Compound, Symmetry, Method, Result
KH2PO4, "P2_1/c, No. 14", r2SCAN meta-GGA, field gradient Vzz (K) 1.71 ×10²¹ V/m²; field gradient's asymmetry (K) 1; quadrupole coupling size (K) 2.49 MHz; highest NQR line (K) 1.44 MHz; field gradient Vzz (P) -2.75 ×10²¹ V/m²; field gradient's asymmetry (P) 0.65
Na6VF12, P-1, r2SCAN meta-GGA, field gradient Vzz (V) -1.25 ×10²¹ V/m²; field gradient's asymmetry (V) 0.29; quadrupole coupling size (V) 1.57 MHz; highest NQR line (V) 0.334 MHz